Simulation summary

Compound & Space group & Case & Theory & Result \\
\hline
lithium scandium lead oxide (LiScPb$_2$O$_6$) & R3, #146 & - & r²SCAN & lowest zone-center optical phonon frequency (negative if imaginary) 122.1 1/cm; mean high-frequency relative permittivity 5.575; long-wavelength refractive index n$_∞$ averaged over polarisation directions 2.361 \\
ordered Nb$_{0.2}$Ta$_{0.8}$ & I4/mmm, #139 & keeping the NbW$_4$ lattice & PBEsol & c-axis resistivity scaling figure of merit (ρ$_{0λ}$) 4.402 10⁻¹⁶ Ω m² \\
chalcopyrite zinc silicon nitride & - & - & PBEsol+U & C13 168.5 GPa; C33 304.6 GPa; C44 180.6 GPa; Hill-averaged Poisson ratio 0.254; polycrystalline longitudinal sound velocity 8.654 km/s; aggregate shear-wave velocity V$_S$ 4.966 km/s \\
scandium aluminum nitride (ScAl$_2$N$_3$) & I-4m2, #119 & under an applied pressure of 2.5 GPa & r²SCAN & theoretical lowest direct bandgap 2.889 eV \\